Simulation summary

harmonic transition-state theory on r2SCAN+rVV10//rev-vdW-DF2 run on reaction Si3H8* → SiH3SiH2SiH2* + H* on Si-terminated ZrSi2(021) (axes c < a < b) (remark: the same calculation in rev-vdW-DF2 missed its lab check on barriers) finished: base-10 logarithm of the per-site reverse rate constant in s⁻¹ at 300 °C and unit coverages = -1.7, base-10 logarithm of the reactive sticking coefficient at 300 °C = -0.1
DFT (r2SCAN) run on one F atom replacing one O atom in amorphous In-Ga-Zn oxide (In:Ga:Zn atomic ratio 1:1:4), charge +1, as a fluoride ion, with F bonded to Zn at 2.04 Å, Zn at 2.09 Å, In at 2.22 Å (remark: a learned potential made the glass) finished: highest harmonic vibrational frequency of the defect atoms (host fixed) = 378 cm-1, QTAIM charge of that F atom = -0.80 e
hybrid DFT (HSE06) run on silicon (Si), Co_Si center, charge 0, spin 1/2, about C3v symmetry, nucleus: Co with 4 Si at 2.31 to 2.33 Å, part of the defect and with the most spin (remark: transition-metal guests' couplings missed their lab check; not fully relaxed; may be spin-contaminated; the orbital term is left out, and may be large) finished: A_iso(⁵⁹Co) = -99.3 MHz, anisotropic ⁵⁹Co hyperfine parameter b (A∥ = a + 2b) = 77.1 MHz
transition-state theory on optB88-vdW//r2SCAN+rVV10 (no better than guessing on published processes) run on clean Ru(0001) compared with amorphous SiO2 with an OH density of 4.1 nm⁻², initial uptake of (ethylcyclopentadienyl)(pyrrolyl)ruthenium after the inhibitor acetylacetone (enol) (100 Pa; a full layer wherever it stays), precursor at 10 Pa (remark: r2SCAN+rVV10 missed its lab check on sticking probabilities; first steps on ideal surfaces, not a film's selectivity; one patch of a glass that a learned potential made; the limits are for a further step that takes 1 s or no time; the slab has a lower form; this approach missed its lab check on selectivity; uptake on Ru(0001) is rough; uptake on SiO2 is rough) finished: lower limit of log10 r_uptake(Ru(0001)) − log10 r_uptake(SiO2) at 250 °C = -14.2, upper bound on log10 of the uptake-rate ratio, Ru(0001) to SiO2, at 250 °C = -11.8